DFT results

[DFT-PBEsol] TaCoAl2 (space group P4/mmm), (110) surface, 8.0 Å film: density of states within about 0.2 eV of the Fermi level = 0.596 states/eV per atom, spin polarisation near the Fermi level = -5.99 %, largest spin moment on one atom = 0.580 μB
[WC] Co2PdSi2 (space group P4/mbm), (100) surface, 13.2 Å film: density of states within about 0.2 eV of the Fermi level = 0.663 states/eV per atom
[DFT (LDA)] Ni2CuIn (space group I-4m2), (100) surface, 7.5 Å film (remark: doubtful): density of states within about 0.2 eV of the Fermi level = 0.818 states/eV per atom
[DFT-r2SCAN] intermetallic CoCu₅Sn₆(112̄0) surface (space group R3̄), film 10.6 angstroms in thickness (remark: doubtful): density of states within about 0.2 eV of the Fermi level = 0.603 states/eV per atom
[DFT-HSE06] intermetallic TaAu₅, (101̄0)-oriented slab, thickness ≈ 13 Å, indexed as {11-20} in the underlying hexagonal cell, Pd substituted for the outermost Au: density of states within about 0.2 eV of the Fermi level = 0.334 states/eV per atom
[HISS] Nb4VIr5 (space group P4/mmm), (101) surface, 11.2 Å film: density of states within about 0.2 eV of the Fermi level = 0.516 states/eV per atom
[v2-sregTM] intermetallic Sr₇Ca₃ (space group P1̄): density of states within about 0.2 eV of the Fermi level = 1.250 states/eV per atom
[DFT-r2SCAN] iron silicide (FeSi₂), (110)-oriented slab, film thickness ~8 Å: density of states within about 0.2 eV of the Fermi level = 0.669 states/eV per atom
[r²SCAN+rVV10] tantalum nickel germanide (Ta₂NiGe) (space group P2₁/m), (010) face, film 7.2 angstroms in thickness: density of states within about 0.2 eV of the Fermi level = 0.804 states/eV per atom
[DFT-HSE06] Nb₂CN (space group P6₃/mmc): density of states within about 0.2 eV of the Fermi level = 0.304 states/eV per atom
[r²SCAN+SOC] D1a Ni₄Mo: density of states within about 0.2 eV of the Fermi level = 0.980 states/eV per atom
[r²SCAN+SOC] intermetallic Mg₂Hf₂Ti(110) surface (space group I4/mmm), film 8.5 angstroms in thickness: density of states within about 0.2 eV of the Fermi level = 0.945 states/eV per atom